## P1 Rb3 S4 (Pnma)
r2SCAN+rVV10 results
crystal density: 2.97 g cm⁻³
energy above the convex hull of competing phases: -83 meV per atom
cohesive energy (E_coh): 3.50 eV per atom

## Na2SnS3 (C2/m)
HSE06 hybrid DFT results
calculated energy band gap: 2.5 eV

## Sb-doped Si(001) with +0.5% applied strain in H ambient (Δμ_H = −0.385 eV)
VASP (PBE) results
surface free energy: 0.650 J/m2
potential for clearing: -0.950 eV
average surface stress σ_s: 0.537 N/m
margin to a phase boundary: 0.25 eV
segregation energy E_seg: -1.38 eV

## C1 I2 Li1 Y2 (P-3m1)
r2SCAN meta-GGA results
calculated energy band gap: 0.0 eV

## α-LiGaO2
r2SCAN meta-GGA results
crystal density: 5.12 g cm⁻³
energy above the convex hull of competing phases: 34 meV per atom
cohesive energy (E_coh): 4.68 eV per atom
measured: LiGaO2 (orthorhombic, class 2mm, Pna21): density = 4.19 g/cm³

## Au11 Na3 Pb3 Pt1 (P3m1)
r2SCAN meta-GGA results
volume: 21 Å³ per atom

## C6 Sr2 Th1 (C2/c)
r2SCAN+rVV10 results
magnetic moment per atom: 0.0 μ_B/atom

## F4 Li1 O2 Re1 (P-42_1m)
r2SCAN+rVV10 results
volume: 12 Å³ per atom

## scheelite-type HfGeO4
r2SCAN+rVV10 results
crystal density: 8.50 g cm⁻³
energy above the convex hull of competing phases: -20 meV per atom
cohesive energy (E_coh): 6.59 eV per atom

## Ca3 Nd1 Ni4 (P-6m2)
r2SCAN meta-GGA results
crystal density: 4.19 g cm⁻³
energy above the convex hull of competing phases: 5 meV per atom
DOS at the Fermi level: 0.63 per eV per atom

## Ca2 Li2 O10 Ta3 (001) surface (I4/mmm), a different cut
r2SCAN meta-GGA results
surface energy γ: 1.3 J/m2

## Cl2 O3 Pt2 (I4_1)
HSE06 hybrid DFT results
calculated direct gap E_g^dir: 2.18 eV